DFT results

Al2S2Se (space group No. 109) by mBEEF → mean electron mass 0.46 electron masses
Y5PtZn4 (space group P4/mmm), (101) surface, 6.9 Å film by r2SCAN → mean distance to the nearest neighbour 2.839 Å, distance between the film's outermost nuclei 6.159 Å, shortest distance between two atoms 2.682 Å
VCr2Mn (space group No. 216) by SevenNet-l3i5 (machine-learned potential) → shear modulus (Hill average) 60.04 GPa, Young's modulus (Hill average) 167.4 GPa, elastic constant C11 309.5 GPa, elastic constant C12 239.2 GPa, elastic constant C44 85.92 GPa, Poisson's ratio (Hill average) 0.394
ScV3B8 (space group No. 191), neutral boron monovacancy (v_B) (site 1 of 2), 48-atom cell by HISS → density of states within about 0.4 eV of the Fermi level 0.236 states/eV per atom
Ag2Cd4Tl2S7Cl (space group No. 8), far pair by r²SCANh → computed widest gap near the Fermi level 0.761 eV, computed gap between filled and empty levels 0.648 eV
Hg3SeTe2(010) surface (space group No. 44), 20.3 Å film by vdW-DF2 → work function 5.23 eV
Fe5Co3 (space group No. 166), iron-site manganese (MnFe) (next to 8 Fe), 1 in 20 by PBEsol → density of states within about 0.4 eV of the Fermi level 0.757 states/eV per atom, spin polarisation near the Fermi level -22.83 %, net spin moment of the cell 71.78 μB, largest spin moment on one atom 2.743 μB
Cs5CuO2Te (space group No. 123), copper-site zinc (ZnCu), 1 in 4 by PBE0 → computed widest gap near the Fermi level 1.459 eV, largest spin moment on one atom 0.037 μB
BaIn2Ga(010) surface (space group No. 38), 10.1 Å film by PBEsol → computed band gap 0.00 eV
alpha-TiCr2, titanium-site calcium (CaTi), 1 in 8 by LDA → density of states within about 0.4 eV of the Fermi level 0.906 states/eV per atom
TiV5Pt2 (space group No. 115) by PBEsol → longitudinal speed of sound in a polycrystal 5.969 km/s, transverse speed of sound in a polycrystal 3.217 km/s, elastic Debye temperature 446.4 K
Pd3Au8 (space group No. 12) by EAM (force field) (remark: without LO-TO splitting) → top optical phonon 147 cm⁻¹
Ta3RuSe8 (space group Cm), As substituting for Se (site 2 of 4), 1 in 16 by HSE06 (remark: doubtful: it includes the strain energy of another functional's geometry) → substitution energy 1.67 eV
BaLaNO (space group Pmc21), neutral F interstitial, 32-atom cell by vdW-DF-C09 (remark: doubtful) → net spin moment of the cell 0.001 μB, largest spin moment on one atom 0.000 μB
TiCu5 (space group F-43m), neutral Ti vacancy, 24-atom cell by r2SCAN → mean outward shift of the defect site's first shell of neighbours 0.024 Å, largest shift of a host atom 0.081 Å
Sr3PtAlIn2Sn2 (space group No. 38) by TPSS (remark: doubtful: it includes the strain energy of another functional's geometry) → energy of mixing from Sr3PtIn3Sn2 and Sr3PtAl3Sn2 in the P-62m structure -0.752 meV/atom
Tl3In2I5 (space group C2/m), (100) surface, 14.0 Å film by LDA (remark: doubtful: the cells may differ in a second way, such as a distortion that only some of them made, so their differences needn't come from the stated change) → electron affinity 3.68 eV
HfPtPb, (110) film, about 11 Å thick, with Si for the outermost Pb by HSE06 (remark: doubtful: this k-mesh is coarse for a metal) → work function 4.00 eV
ordered Ga0.75Al0.25N (space group No. 156), nitrogen-site carbon (CN) (site 8 of 8), 12.5% C by PBEsol0 (remark: doubtful) → net spin moment of the cell 0.120 μB, largest spin moment on one atom 0.067 μB
RhGa4 (space group No. 114) by HSE12 → density of states within about 0.2 eV of the Fermi level 0.195 states/eV per atom
SnPbGe10S2Se10 (space group No. 8) by PET-OMAD-S (machine-learned potential) → transverse speed of sound in a polycrystal 2.069 km/s, elastic Debye temperature 242.4 K
UMoC2 (space group No. 62) by HLE17 → density of states within about 0.4 eV of the Fermi level 1.416 states/eV per atom
Bi2Sb4SeTe8 (space group No. 156), neutral antisite antimony on the tellurium sublattice (SbTe) (site 3 of 8), 45-atom cell by r²SCAN+D3(BJ) → computed widest gap near the Fermi level 0.300 eV, computed gap between filled and empty levels 0.000 eV
Ca5MgTe6 (space group C2/m) by HSE06 → hole mass (harmonic mean over directions) 0.331 m_e
WP2 (space group Cmc21) by HSE06 → density of states within about 0.4 eV of the Fermi level 0.131 states/eV per atom
ytterbium borate (YbBO3) (space group No. 167), boron-site gallium (GaB), 1 in 8 by MACE-MPA-0 (machine-learned potential) → substitution energy 2.50 eV
Fe3Sn, (10-10) surface slab, about 9 Å thick, with Ga for the outermost Sn by HSE03 (remark: doubtful) → work function 4.44 eV
VIr3(311) surface (space group No. 221), 6.9 Å film by HSE06 → density of states within about 0.2 eV of the Fermi level 0.662 states/eV per atom
BaSrInGaO5 (space group No. 8) by HSE06 (remark: doubtful: it includes the strain energy of another functional's geometry) → energy of mixing from Ba2InGaO5 and Sr2InGaO5 in the Ima2 structure 10.01 meV/atom
HfIrIn(10-10) surface (space group No. 189), 15.5 Å film by r2SCAN → mean distance to the nearest neighbour 2.696 Å, distance between the film's outermost nuclei 14.46 Å, shortest distance between two atoms 2.562 Å
GeCu2O4 (space group No. 15), germanium-site iron (FeGe), 1 in 4 by r²SCAN+rVV10 → computed widest gap near the Fermi level 0.507 eV, computed gap between filled and empty levels 0.000 eV
Heusler Co2FeSi, silicon-site germanium (GeSi), 1 in 8 by PBEsol → substitution energy 0.86 eV